Calculated properties

- Ga4Sc2AlInO12 (P1): HSE06+D3(BJ)-ATM (remark: doubtful: it includes the strain energy of another functional's geometry) ΔH_mix relative to Ga2ScAlO6 (P1) and Ga2ScInO6 (P1) -20.41 meV/atom